{"compound": "scission of surface-bound SiClCH3 into surface-bound CH3 and SiCl on Mo(110)", "method": "RPBE//rev-vdW-DF2", "activation barrier from the adsorbed reactant [eV]": 0.49}
{"compound": "the reaction cyclo[CH2CH2CH2CH2CH]* → cyclo[CH2CH2CH2CHCH]* + H* on Al/Rh-terminated RhAl(110)", "method": "RPBE//rev-vdW-DF2", "activation barrier from the adsorbed reactant [eV]": 0.39}